Vanadium at the nickel position in rhombohedral NiLaO3 (doped with 12.5% vanadium) was studied in PBEsol (remark: doubtful), where its electronic density of states near the Fermi level (within about 0.4 eV) equals 0.317 states/eV per atom.
The point defect V_{B}⁰ (site 2 of 6) in Na3B20 (Cmmm, No. 65) (calculated in a cell of 46 atoms) was studied in r2SCAN, where its electronic density of states near the Fermi level (within about 0.4 eV) equals 0.065 states/eV per atom.
RhCoV3Nb3 (R3, No. 146) was studied in LDA (VWN), where its electronic density of states near the Fermi level (within about 0.4 eV) equals 1.101 states/eV per atom.
AlFeSr2O6 (P4/mmm, No. 123) was studied in MS0 (remark: doubtful), where its electronic density of states near the Fermi level (within about 0.4 eV) equals 0.266 states/eV per atom and its degree of spin polarisation around E_F equals -42.25 %.
Within LDA, Re substituting for Y in YSi2 (P6/mmm) (12.5% Re) is found to have an electronic density of states near the Fermi level (within about 0.4 eV) of 0.416 states/eV per atom.
Within PBEsol, the point defect Sn_{In} in In3RhLa3Si2 (P31m, No. 157) (substituted fraction x = 1/9) is found to have an electronic density of states near the Fermi level (within about 0.4 eV) of 0.465 states/eV per atom.
Pt4AuCu (P4/mmm) was studied in MS-B86bl, where its electronic density of states near the Fermi level (within about 0.4 eV) equals 1.105 states/eV per atom.
B2 PtAl (Pm-3m) was studied in LDA (remark: doubtful), where its electronic density of states near the Fermi level (within about 0.4 eV) equals 0.349 states/eV per atom.